Within DFT-LDA, Ti-doped polar orthorhombic HfO2 (Pca2₁) with Ti on 12.5% of cation sites ((001) film at -2% biaxial strain, one quasi-random Hf28Ti4O64 cell, lowest unconstrained path found for polarization reversal in 32 formula units) (remark: not checked against measurements; the path passes a structure below both polar states) is found to have a switching barrier Eb of 24.0 meV per formula unit. A Mg atom occupying a Ga lattice site (MgGa) in alpha-gallium sesquioxide (charge +1, no free-carrier scattering, 1e20 defects/cm³, averaged over directions) was studied in HSE06 (partly with r2SCAN force constants) + T-matrix and Boltzmann transport (remark: the same calculation in r2SCAN missed its lab check on dopants that give free carriers; the defect's scattering is probably a little low), where its κ_lat at 300 K with the defect modeled as a pure force-constant perturbation equals 12.5 W m⁻¹ K⁻¹. Within HSE06 hybrid DFT, Al on Hf's site next to interstitial Li in monoclinic HfO2 (P21/c) (charge +1, spin 1/2, about C1 symmetry, nucleus: O with 1 Al at 1.90 Å, 1 Li at 1.92 Å, 1 O at 2.17 Å and 2 Hf at 2.20 to 2.74 Å, with the most spin) is found to have a ¹⁷O hyperfine coupling (Axx + Ayy + Azz)/3 of -57.0 MHz, an anisotropic ¹⁷O hyperfine coupling constant b (A∥ = a + 2b) of -84.1 MHz, an oxygen-17 quadrupole coupling constant (QCC) of -8.81 MHz, an asymmetry parameter of the electric-field-gradient (EFG) tensor of 0.69, a site spin magnetisation (Voronoi-cell integration) of 0.528 electrons and a l = 0 projected spin population in the atom's PAW sphere of 0.011 electrons. Within rev-vdW-DF2, the band of the O-H stretch of hydrogen-bonded OH bonded to Si (the higher in wavenumber of 2 such; one mode per cell) at the reacting site after the step Si-O-H* + HfCl4 → Si-O-HfCl3* + HCl (earlier: SiCl4 binds at O-H and loses Cl as HCl, then H2O replaces the grafted group's Cl with OH, releasing HCl (three times)) on low-cristobalite SiO2(101) (single-silanol coverage: 4.9 nm⁻²) (1.6 nm² cell) (remark: the product may have lower forms) is found to have a d_avg of the bonds involved in the stretching mode of 0.987 angstrom.